When GeScSbSe2Te2 (space group F222, orthorhombic) is calculated with DFT-PBE, the theoretical E_gap is 0.00 eV.
We ran DFT-PBEsol on Al4P3N (space group P-43m, cubic) and found that its theoretical E_gap is 0.42 eV.
We ran DFT (r2SCAN) on the (1 0 0) PbSn4Se5 surface (space group I4/mmm, tetragonal) (6.5 Å thick film) and found that its theoretical E_gap is 0.00 eV.
When WReSe4 (space group P-1) is calculated with DFT-PBE, the theoretical E_gap is 0.00 eV.
When the (0001) corundum-type gallium(III) oxide surface (6.7 Å thick film) is calculated with AM05, the theoretical E_gap is 3.21 eV. Experiment gives bulk Ga2O3 (α, corundum, R-3c) a band gap of 5.1 eV.
When hafnia (HfO2) (space group P2_12_12, orthorhombic) is calculated with HSE06@PBE, the theoretical E_gap is 5.68 eV. When HfO2 (phase not stated) is measured, the band gap is 5.8 eV (approximate).
When GeSb2Se2Te2 (space group R3m, rhombohedral) is calculated with hybrid DFT (HSE06) (remark: doubtful: the step to a band edge, which was taken from another method's bands, may not hold here), the theoretical E_gap is 0.66 eV.
We ran PBE0@PBE on KNaH2 (space group P4/mmm, tetragonal) and found that its theoretical E_gap is 4.18 eV.